First-principles data

wurtzite gallium nitride, P(N)-Li(Ga) associate, defect charge -2, point group C3v by r²SCAN → mean distance from Li to 3 N neighbours (for the defect's Li) 1.988 Å, net spin moment 0 μB